At the vdW-DF-cx level, rhombohedral Sc<sub>4</sub>RhNi<sub>2</sub> (R-3m, rhombohedral) shows a density of states within about 0.2 eV of the Fermi level of 0.624 states/eV per atom.
At the HISS level, the (110) face of cubic WMn<sub>2</sub>Si (Fm-3m, cubic) (10.1 Å thick film) shows a density of states within about 0.2 eV of the Fermi level of 0.235 states/eV per atom, a spin polarisation near the Fermi level of -6.80 % and a largest spin moment on one atom of 3.527 μB.
According to r2SCAN meta-GGA, the (010) surface of Mo6Ag (Fmmm) (6.6 Å film) has a density of states within about 0.2 eV of the Fermi level of 0.929 states/eV per atom.
According to DFT-LDA, a sheet of HfZr2STe5 (Cm) (2 layers) has a density of states within about 0.2 eV of the Fermi level of 0.242 states/eV per atom.
At the DFT (PBEsol) level, the (11-20) surface of Hf3RhS6 (R-3) (9.1 Å film) shows a density of states within about 0.2 eV of the Fermi level of 0.333 states/eV per atom.
At the DFT (PBEsol) level, the (10-10) face of hexagonal VSn (P6/mmm, hexagonal) (12.5 Å thick film) shows a density of states within about 0.2 eV of the Fermi level of 0.814 states/eV per atom.
At the HSE06 hybrid DFT level, the (100) face of tetragonal SrCuCrAs<sub>2</sub> (I-4m2, tetragonal) (8.0 Å thick film) shows a density of states within about 0.2 eV of the Fermi level of 0.190 states/eV per atom, a spin polarisation near the Fermi level of 100 % and a largest spin moment on one atom of 3.520 μB.
At the HSE12 level, a (110) film of Ba2Zn (about 12 Å thick, with Ca for the outermost Ba) shows a density of states within about 0.2 eV of the Fermi level of 0.701 states/eV per atom.
According to HISS, the (11-20) surface of Sc3Zr (P-6m2) (4.9 Å film) has a density of states within about 0.2 eV of the Fermi level of 0.722 states/eV per atom.
According to DFT (PBEsol), monoclinic Au<sub>3</sub>Ag<sub>2</sub>CuIn<sub>2</sub> (Cm, monoclinic) has a density of states within about 0.2 eV of the Fermi level of 0.284 states/eV per atom.
According to HSE12s, ScZrP2 (P4/mmm) has a density of states within about 0.2 eV of the Fermi level of 0.282 states/eV per atom and a mean Fermi velocity of 8.582 10⁵ m/s.
According to DFT (PBEsol), the (001) surface of CoPd2 (Immm) (8.1 Å film) has a density of states within about 0.2 eV of the Fermi level of 1.182 states/eV per atom, a spin polarisation near the Fermi level of -76.33 % and a largest spin moment on one atom of 2.063 μB.
At the HSE06 hybrid DFT level, the (10-10) surface of Sc2BiSe (R-3m) (4.6 Å film) shows a density of states within about 0.2 eV of the Fermi level of 0.286 states/eV per atom.
At the r2SCAN meta-GGA level, a (110) film of LaPtAs (slab thickness of about 7 Å, indexed in the ordered cell, La atoms nearest the surface replaced with Eu) shows a density of states within about 0.2 eV of the Fermi level of 0.756 states/eV per atom, a spin polarisation near the Fermi level of 53.40 % and a largest spin moment on one atom of 6.860 μB.
At the r2SCAN meta-GGA level, the (100) face of tetragonal LaRu<sub>2</sub>Ge<sub>2</sub> (I4/mmm, tetragonal) (8.5 Å thick film) shows a density of states within about 0.2 eV of the Fermi level of 0.819 states/eV per atom.
According to HSE06 hybrid DFT, the (010) face of orthorhombic Sr<sub>3</sub>PdP<sub>4</sub> (Immm, orthorhombic) (13.6 Å thick film) has a density of states within about 0.2 eV of the Fermi level of 0.264 states/eV per atom.
At the DFT-LDA level, the (10-10) surface of Pd2Ag7 (P-31m) (4.3 Å film) (remark: doubtful) shows a density of states within about 0.2 eV of the Fermi level of 0.290 states/eV per atom.
According to WC, the (11-20) face of rhombohedral Mg<sub>2</sub>Au<sub>4</sub>AgAl (R-3m, rhombohedral) (11.4 Å thick film) has a density of states within about 0.2 eV of the Fermi level of 0.312 states/eV per atom.
According to r2SCAN meta-GGA, the (110) face of tetragonal Hf<sub>3</sub>Zr<sub>2</sub>CN<sub>4</sub> (I4mm, tetragonal) (6.8 Å thick film) (remark: doubtful) has a density of states within about 0.2 eV of the Fermi level of 0.234 states/eV per atom.
At the r2SCAN meta-GGA level, tetragonal Sr<sub>3</sub>MgIn<sub>2</sub> (P4/mmm, tetragonal) (remark: doubtful) shows a density of states within about 0.2 eV of the Fermi level of 0.668 states/eV per atom.
At the DFT-LDA level, a (110) film of TiAu<sub>2</sub>Al (≈9 Å thick, Al → Tl substitution at the outermost Al sites) shows a density of states within about 0.2 eV of the Fermi level of 0.720 states/eV per atom.
At the HSE06 hybrid DFT level, a (110) film of Co5Pt4 (about 11 Å thick ({100} on the underlying cubic axes), with Cu for the outermost Co) shows a density of states within about 0.2 eV of the Fermi level of 0.291 states/eV per atom, a spin polarisation near the Fermi level of -19.96 % and a largest spin moment on one atom of 2.354 μB.
According to DFT (PBEsol), a (001) film of LaRuIn<sub>4</sub> (slab thickness of about 15 Å, indexed in the ordered cell, In atoms nearest the surface replaced with Ga) (remark: doubtful: the average over energy may be far from the value at the Fermi level itself, and can even change the other way) has a density of states within about 0.2 eV of the Fermi level of 0.523 states/eV per atom.
According to optB88-vdW, a (110) film of ordered Mg<sub>0.8</sub>Zn<sub>0.2</sub>Ag (≈9 Å thick, Mg → Al substitution at the outermost Mg sites) has a density of states within about 0.2 eV of the Fermi level of 0.336 states/eV per atom.
According to DFT-LDA, a (010) film of TaPt2Si3 (about 9 Å thick (on the ordered crystal's own axes), with Ti for the outermost Ta) has a density of states within about 0.2 eV of the Fermi level of 0.541 states/eV per atom.
At the r2SCAN+SOC level, the (100) surface of PdPtGe (P4/nmm) (7.7 Å film) shows a density of states within about 0.2 eV of the Fermi level of 0.396 states/eV per atom.
At the optB88-vdW level, the (11-20) face of rhombohedral YPt<sub>2</sub>Al (R-3m, rhombohedral) (4.3 Å thick film) (remark: doubtful) shows a density of states within about 0.2 eV of the Fermi level of 0.303 states/eV per atom.
At the DFT (PBEsol) level, the (11-20) face of rhombohedral Sc<sub>4</sub>PtNi<sub>3</sub> (R-3m, rhombohedral) (8.9 Å thick film) (remark: doubtful) shows a density of states within about 0.2 eV of the Fermi level of 0.576 states/eV per atom.
According to HSEsol, the (100) face of orthorhombic SrNiGe<sub>2</sub> (Cmmm, orthorhombic) (10.3 Å thick film) has a density of states within about 0.2 eV of the Fermi level of 0.367 states/eV per atom.
At the HSE06 hybrid DFT level, trigonal Sc<sub>3</sub>Zn<sub>2</sub>Ga (P-3m1, trigonal) shows a density of states within about 0.2 eV of the Fermi level of 0.515 states/eV per atom.
At the BLYP level, the (101) face of tetragonal RhCu<sub>5</sub> (P4/mmm, tetragonal) (10.0 Å thick film) shows a density of states within about 0.2 eV of the Fermi level of 0.610 states/eV per atom.
At the r2SCAN meta-GGA level, the (010) face of monoclinic LaN<sub>2</sub> (C2/c, monoclinic) (6.1 Å thick film) shows a density of states within about 0.2 eV of the Fermi level of 0.466 states/eV per atom.